{"compound": "Zn₃STe₂", "space_group": "P3m1, #156", "system": "-0.5% uniaxial strain along [1-100]", "method": "SevenNet-0+D3(BJ) (machine-learned potential)", "elastic strain energy [meV per atom]": 0.071, "uniaxial stress (tension positive) [GPa]": -0.183}
{"compound": "ordered Ta₁.₅Nb₀.₅O₅", "space_group": "P1, #1", "system": "+3% uniaxial strain along [100], other dimensions held", "method": "r²SCAN", "elastic strain energy [meV per atom]": 6.842, "uniaxial stress (tension positive) [GPa]": 6.476}
{"compound": "Sr₂SnO₄", "space_group": "P4₂/ncm, #138", "system": "+0.5% uniaxial strain along [001]", "method": "PET-OMAD-S+D3(BJ) (machine-learned potential)", "elastic strain energy [meV per atom]": 0.166, "uniaxial stress (tension positive) [GPa]": 0.753}
{"compound": "Ti₂Sn", "space_group": "P6₃/mmc, #194", "system": "+2.4% biaxial strain in the (10-10) plane, other dimensions held", "method": "HSE06", "elastic strain energy [meV per atom]": 18.43, "mean biaxial stress (tension positive) [GPa]": 6.411}
{"compound": "Ge₃Si₂C", "space_group": "P3m1, #156", "system": "+3% uniaxial strain along [0001]", "method": "PET-OMAD-S (machine-learned potential)", "elastic strain energy [meV per atom]": 9.584, "uniaxial stress (tension positive) [GPa]": 5.448}
{"compound": "1T-PtS2", "space_group": "P-3m1", "system": "+6.75% shear strain between [11-20] and [0001]", "method": "rVV10", "elastic strain energy [meV per atom]": 7.508, "shear stress [GPa]": 1.845}
{"compound": "Mn₄N", "space_group": "Pm3̄m, #221", "system": "+3% biaxial strain in the (110) plane", "method": "SevenNet-l3i5 (machine-learned potential)", "elastic strain energy [meV per atom]": 19.04, "mean biaxial stress (tension positive) [GPa]": 9.803}
{"compound": "rock-salt CaO", "space_group": "Fm-3m", "system": "+2.4% uniaxial strain along [110]", "method": "PET-OMAD-S (machine-learned potential)", "elastic strain energy [meV per atom]": 4.346, "uniaxial stress (tension positive) [GPa]": 4.313}